Calculated properties

Sr2La2Sb3 in Fdd2 / DFT-r2SCAN / net magnetic moment: 0.0 μB per atom
Mg$_{2}$TaN$_{3}$ in C2/m, No. 12 / DFT-r2SCAN / net magnetic moment: 0.0 μB per atom
K$_{2}$Rh$_{4}$P$_{3}$ in I4/mmm, No. 139 / DFT-r2SCAN / net magnetic moment: 0.0 μB per atom
Hg$_{3}$AsSe$_{4}$Br in P6$_{3}$mc, No. 186 / r2SCAN+rVV10 / net magnetic moment: 0.0 μB per atom
LiCdGa in P6$_{3}$/mmc, No. 194 / DFT-r2SCAN / net magnetic moment: 0.0 μB per atom
Ge$_{2}$TeI$_{2}$ in R$\bar{3}$m, No. 166 / rev-vdW-DF2 / net magnetic moment: 0.0 μB per atom
KYS$_{2}$ in R$\bar{3}$m, No. 166 / DFT-PBE / net magnetic moment: 0.0 μB per atom
L10 PdZn in P4/mmm, No. 123 / DFT-r2SCAN / net magnetic moment: 0.0 μB per atom
KLi$_{3}$TiSe$_{4}$ in P$\bar{4}$3m, No. 215 / r2SCAN+rVV10 / net magnetic moment: 0.0 μB per atom
Nb$_{2}$BeBP in P$\bar{6}$m2, No. 187 / DFT-r2SCAN / net magnetic moment: 0.0 μB per atom
Rb2Na5CaH4 in P4/mmm / DFT-r2SCAN / net magnetic moment: 0.0 μB per atom
chalcopyrite BeCN$_{2}$ / r2SCAN+rVV10 / net magnetic moment: 0.0 μB per atom
TlTe2 in C2/c / r2SCAN+rVV10 / net magnetic moment: 0.0 μB per atom
LiMgPdSb in F$\bar{4}$3m, No. 216 / DFT-r2SCAN / net magnetic moment: 0.0 μB per atom
ScMoGaC in P6$_{3}$mc, No. 186 / DFT-r2SCAN (remark: the magnetic order is undecided) / net magnetic moment: 0.0 μB per atom
CdIBr in P3m1, No. 156 / r2SCAN+D4 / net magnetic moment: 0.0 μB per atom
thiospinel CuTi$_{2}$S$_{4}$ in Fd$\bar{3}$m, No. 227 / DFT-r2SCAN / net magnetic moment: 0.1 μB per atom
K$_{2}$Li$_{4}$Cu$_{9}$Si$_{5}$ in P4/nmm, No. 129 / DFT-r2SCAN / net magnetic moment: 0.0 μB per atom
RbGeBr$_{3}$ in R3c, No. 161 / DFT-r2SCAN / net magnetic moment: 0.0 μB per atom
CaNiGaGe in Cmcm, No. 63 / DFT-r2SCAN / net magnetic moment: 0.0 μB per atom
BaHgI$_{2}$ in Fm$\bar{3}$m, No. 225 / r2SCAN+rVV10 / net magnetic moment: 0.0 μB per atom
ZrBr$_{2}$ in P6$_{3}$/mmc, No. 194 / r2SCAN+rVV10 / net magnetic moment: 0.0 μB per atom
Li$_{2}$VO$_{2}$N in Imm2, No. 44 / r2SCAN+rVV10 / net magnetic moment: 0.0 μB per atom
Rh2AlSi2 in P-3m1 / DFT-r2SCAN / net magnetic moment: 0.0 μB per atom
BaPdSb3 in Pm-3m / DFT-PBEsol / net magnetic moment: 0.0 μB per atom
Cs$_{3}$KI$_{4}$ in Pm$\bar{3}$m, No. 221 / r2SCAN+rVV10 / net magnetic moment: 0.0 μB per atom
Li$_{2}$AuSb in P6$_{3}$/mmc, No. 194 / r2SCAN+rVV10 / net magnetic moment: 0.0 μB per atom
ScSn3 in Cmcm / DFT-r2SCAN / net magnetic moment: 0.0 μB per atom
YScCo4Ge2Si2 in #123 / DFT-r2SCAN / net magnetic moment: 0.0 μB per atom
MgRhH in Pmma, No. 51 / DFT-r2SCAN / net magnetic moment: 0.0 μB per atom
Lu$_{3}$Ir in Pnma, No. 62 / r2SCAN+rVV10 / net magnetic moment: 0.0 μB per atom
RaCuSeF in P4/nmm, No. 129 / r2SCAN+rVV10 / net magnetic moment: 0.0 μB per atom